Calculations on CuLa [Cmcm] with HSE yield an average DOS within approximately ±0.2 eV of the Fermi level of 0.631 states/eV per atom and a Fermi velocity averaged over the Fermi surface of 3.174 10⁵ m/s.
Calculations on ordered Sn0.2Si0.8 [C2/m] (on the lattice of GeSi4) with HSE yield a calculated minimum direct band gap of 0.788 eV.
With HSE, we obtain for ZnPb3S4 [P4/mmm] a calculated minimum direct band gap of 0.778 eV, a directionally averaged hole effective mass (harmonic mean) of 0.160 mₑ, a VRH shear modulus G of 25.27 GPa, a modulus of elasticity (Hill average) of 64.59 GPa, an elastic stiffness constant C11 of 91.07 GPa and an elastic stiffness constant C12 of 47.24 GPa.
With HSE, we obtain for CdAu2SiSe2STe [Cm] a calculated bandgap of 1.01 eV.
Calculations on Ni2NbCd [P4/mmm] (on the lattice of CdNbPt2) with GGA-PBEsol (remark: without LO-TO splitting) yield a highest optical phonon frequency at Γ of 197 cm⁻¹.
With r²SCAN, we obtain for RaAsH [R3m] an a of 5.188 Å, a cell parameter along the c axis of 11.14 Å, a D_calc of 5.794 g/cm^3, a mean distance to the closest neighbouring atom of 2.030 Å and an average distance from As to the nearest atom of 1.541 Å.
With PBEsol+DMFT, we obtain for TaTiGe2 [P2/m] a calculated bandgap of 0.00 eV.
Calculations on AlInCdSe3Te [P1] with r2SCAN+D3(BJ)-ATM yield an average ε∞ of 6.539 and a n∞ (orientational average) of 2.557.
With r²SCAN, we obtain for AlPtW6 [Pm-3] an E_f of -0.06 eV atom⁻¹.
Calculations on Lu2Ga2SiGe3O14 [C2/m] with r²SCAN yield an average volume per atom of 9.9 Å³/atom.
Calculations on SrCoO6Br [P312] (-1% uniaxial strain along [0001]) with r²SCAN yield an average transverse strain of 0.163 %.
With PET-OMAD-S (machine-learned potential), we obtain for Ga5FeHf [P4/mmm] (remark: without LO-TO splitting) a highest optical phonon frequency at Γ of 292 cm⁻¹.
With WC, we obtain for Zr3MgN [Pmmm] a calculated bandgap of 0.00 eV.
Calculations on La2InGe [Fm-3m] with r²SCAN yield an average DOS within approximately ±0.2 eV of the Fermi level of 0.729 states/eV per atom, a Fermi velocity averaged over the Fermi surface of 4.421 10⁵ m/s, a directionally averaged bare plasma frequency of 4.170 eV and a ρ × λ (directional average) of 18.35 10⁻¹⁶ Ω m².
Calculations on Z-phase CrTaN [P4/nmm] (+1% biaxial strain in the (100) plane) with r2SCAN-L yield an average volume per atom of 11.3 Å³/atom.
Calculations on InSrF5 [P-1] with rVV10 (remark: doubtful: it includes the strain energy of another functional's geometry) yield an E_f of -3.12 eV atom⁻¹.
Calculations on AlK2H5 [P4/mmm] with r²SCAN yield a softest optical mode frequency at q = 0 (negative if unstable) of 103.9 cm⁻¹.
With GGA-PBEsol, we obtain for Mg3N2 [P63/mmc] (-0.75% biaxial strain in the (0001) plane) (remark: without LO-TO splitting) a highest optical phonon frequency at Γ of 656 cm⁻¹.
With r2SCAN+SOC, we obtain for Nb3TiC2P2 [P3m1] an average DOS within approximately ±0.2 eV of the Fermi level of 0.262 states/eV per atom.
With MACE-MPA-0 (machine-learned potential), we obtain for PbGe4Si [P3m1] (remark: without LO-TO splitting) a highest optical phonon frequency at Γ of 327 cm⁻¹.
With LAK, we obtain for Al2Ni3Ca [P6/mmm] (remark: doubtful) an average DOS within approximately ±0.2 eV of the Fermi level of 0.385 states/eV per atom.
Calculations on AgNa3F3Br [Pm-3m] with HSE yield a softest optical mode frequency at q = 0 (negative if unstable) of -103.2 cm⁻¹.
With HISS+SOC, we obtain for Ir2Ni [Immm] an average DOS within approximately ±0.2 eV of the Fermi level of 0.755 states/eV per atom and a Fermi velocity averaged over the Fermi surface of 4.426 10⁵ m/s.
With GW (G₀W₀@r2SCAN), we obtain for ordered In0.25Al0.5Ga0.25As0.5Sb0.5 [Pm] (+1.5% biaxial strain in the (010) plane) a calculated bandgap of 0.75 eV.